First-principles data

DFT-r2SCAN run on Ba2Cu2Sr (P4/mbm) finished: closest Cu–Cu contact distance = 2.49 angstrom, distance between the nearest barium and copper atoms = 3.39 angstrom, distance between the nearest strontium and copper atoms = 3.53 angstrom
DFT-r2SCAN run on Ga2InSc6 (Immm) finished: closest Ga–Ga contact distance = 2.46 angstrom, distance between the nearest scandium and gallium atoms = 2.67 angstrom, distance between the nearest scandium and indium atoms = 3.01 angstrom
DFT-r2SCAN run on YHfCu (I4/mmm) finished: distance between the nearest hafnium and copper atoms = 2.69 angstrom, distance between the nearest yttrium and copper atoms = 2.72 angstrom
DFT-r2SCAN run on Ga4Ge2Sr3 (C2/m) finished: closest Ga–Ga contact distance = 2.43 angstrom, distance between the nearest gallium and germanium atoms = 2.50 angstrom, distance between the nearest strontium and gallium atoms = 3.32 angstrom
DFT-r2SCAN run on Ca3In2Zn9 (Immm) finished: closest Zn–Zn contact distance = 2.53 angstrom, distance between the nearest zinc and indium atoms = 2.72 angstrom, distance between the nearest calcium and zinc atoms = 3.06 angstrom
r²SCAN+rVV10 run on C20H24N6NiO4 (P-1) finished: distance between the nearest nitrogen and hydrogen atoms = 1.02 angstrom, distance between the nearest hydrogen and oxygen atoms = 1.03 angstrom, distance between the nearest hydrogen and carbon atoms = 1.08 angstrom, distance between the nearest nitrogen and oxygen atoms = 1.29 angstrom, distance between the nearest nitrogen and carbon atoms = 1.31 angstrom, closest C–C contact distance = 1.39 angstrom
DFT-r2SCAN run on Al2CrNi9 (P4/mmm) finished: distance between the nearest chromium and nickel atoms = 2.48 angstrom, distance between the nearest nickel and aluminum atoms = 2.48 angstrom, closest Ni–Ni contact distance = 2.48 angstrom
DFT-r2SCAN run on Fe8MnZr3 (R3m) finished: closest Fe–Fe contact distance = 2.46 angstrom, distance between the nearest zirconium and iron atoms = 2.82 angstrom, distance between the nearest manganese and iron atoms = 2.87 angstrom
DFT-r2SCAN run on CuScY2 (Pnma) finished: distance between the nearest scandium and copper atoms = 2.60 angstrom, distance between the nearest yttrium and copper atoms = 2.84 angstrom
DFT-r2SCAN run on AgF6Ge (P-1) finished: distance between the nearest germanium and fluorine atoms = 1.76 angstrom, distance between the nearest silver and fluorine atoms = 2.12 angstrom
DFT-r2SCAN run on V4AuSiC2 (P-6m2) finished: distance between the nearest vanadium and carbon atoms = 1.99 angstrom, distance between the nearest vanadium and silicon atoms = 2.55 angstrom, distance between the nearest vanadium and gold atoms = 2.81 angstrom
DFT-r2SCAN run on AgInZr (P-6m2) finished: distance between the nearest silver and indium atoms = 2.74 angstrom, distance between the nearest zirconium and silver atoms = 3.16 angstrom